{"formula": "Co1 Fe1 Pt2", "sg": "Pmmm", "xc": "revPBE", "density of states within about 0.2 eV of the Fermi level [states/eV per atom]": 0.955, "mean Fermi velocity [10⁵ m/s]": 3.232, "spin polarisation near the Fermi level [%]": -58.90, "largest spin moment on one atom [μB]": 2.974}
{"formula": "nickel trialuminide (NiAl3)", "sg": "R-3m", "case": "uniaxial strain ∥ [0001]: -0.75%", "xc": "PET-OMat-S (machine-learned potential)", "volume [Å³ per atom]": 14}
{"formula": "ordered Hf0.5Ti0.5O2", "sg": "C2", "case": "(001)-plane biaxial strain: +2%", "xc": "PBEsol", "longest distance from Ti to its first shell of neighbours [Å]": 2.157, "strain normal to the (001) plane [%]": -2.300}
{"formula": "diarsenic triselenide (As2Se3)", "sg": "C2/m", "case": "uniaxial strain ∥ [001]: -1%", "xc": "PBE+D3(BJ)", "longest distance from As to its first shell of neighbours [Å]": 2.769, "mean transverse strain [%]": 0.245}
{"formula": "ordered PtGe0.25Si0.75", "sg": "Pm", "case": "in the Ni4GeSi3 lattice", "xc": "PBE", "mean distance to the nearest neighbour [Å]": 2.347, "mean distance from the Pt site to its 10 nearest neighbours [Å]": 2.519}
{"formula": "Hf3 S5 Te1", "case": "two-dimensional structure, under an in-plane biaxial strain of +3%", "xc": "PBE", "lowest optical phonon at the zone centre (negative if imaginary) [cm⁻¹]": 51.36}
{"formula": "cubic perovskite barium metatitanate", "case": "(001)-plane biaxial strain: +1.5%", "xc": "HSE06", "calculated smallest direct gap [eV]": 3.153, "expt.": "unstrained BaTiO3 (Pm-3m): band gap 3.41 eV (thermal gap from high-temperature equilibrium conductivity (above 600 C), conductivity minimum vs PO2)"}
{"formula": "ordered In0.5Ga0.5N", "sg": "P-4m2", "case": "(001)-plane biaxial strain: +0.5%", "xc": "r2SCAN+D4", "volume [Å³ per atom]": 13}
{"formula": "In1 N5 Sc2 Y2", "sg": "R3m", "xc": "PBE", "remark": "doubtful: it includes the strain energy of another functional's geometry", "formation energy [eV per atom]": -1.4}
{"formula": "B1 sodium iodide", "xc": "r2SCAN", "melting point [K]": 871.7, "expt.": "melting point 651 °C (cubic)"}
{"formula": "MgLa2Ni2", "sg": "P4/mbm", "case": "-1% biaxial strain in the (001) plane", "xc": "PET-OMAD-S (machine-learned potential)", "volume [Å³ per atom]": 21}
{"formula": "c-hafnium(IV) oxide", "xc": "PBE", "remark": "doubtful: it includes the strain energy of another functional's geometry", "energy relative to the P42/nmc structure [meV/atom]": 35.38}